formula; symmetry; case; method; result; lab value
Hf4CoP; I422, #97; -; hybrid DFT (HSE06); volume 17.7 Å³ per atom; -
Al3As2N; Cmc2_1, #36; -; DFT-PBEsol; static dielectric constant 13.3; -
HfRuAl2; F-43m, #216; -; DFT-PBEsol; formation energy -0.47 eV per atom; -
27R-SiC; R3m; -3% uniaxial strain along [1-100]; mBJ; calculated smallest direct gap 4.093 eV; unstrained SiC (3C, F-43m): smallest direct gap = 6.0 eV (298 K)
Co2NiSi3P6; C2, #5; at 8 GPa; r2SCAN+rVV10; volume 15.4 Å³ per atom; -
Y3Ag2AuCu3In3; Imm2, #44; -; DFT (r2SCAN); mean distance from Au to its 8 nearest neighbours 2.933 Å; -
LiCuGa2Se4; I-42m, #121; -; DFT-PBEsol; "hole mass (harmonic mean over directions) 0.304 m_e; shear modulus (Hill average) 23.59 GPa; Young's modulus (Hill average) 61.92 GPa; elastic constant C11 74.87 GPa; elastic constant C12 46.85 GPa"; -
Ir2NiGa; P4/mmm, #123; -; PBEsol+DMFT; "largest lasting moment of a d shell in the paramagnet 0.164 μB; largest instantaneous moment of a d shell 1.067 μB; mass enhancement of the quasiparticles 1.233"; -
Sc2MnNi2Sn; P-3m1, #164; -; DFT (LDA); "density of states within about 0.2 eV of the Fermi level 1.135 states/eV per atom; spin polarisation near the Fermi level -50.56 %; largest spin moment on one atom 3.066 μB"; -
GaInSSe; R3m, #160; -; DFT-PBEsol; formation energy -0.41 eV per atom; -
Cs4Br3I; Cmmm, #65; -; DFT (r2SCAN); volume 51.5 Å³ per atom; -
LiZr3; P6_3/mmc, #194; -; PET-OMAD-S (machine-learned potential); lowest optical phonon at the zone centre (negative if imaginary) 64.50 cm⁻¹; -